LiGaSTe (space group P3m1)
functional: rev-vdW-DF2
volume: 22.6 Å³ per atom

trigonal ZrPt4Se8Te2 (space group P3m1, trigonal)
functional: r²SCAN+D3(BJ)
volume: 22.7 Å³ per atom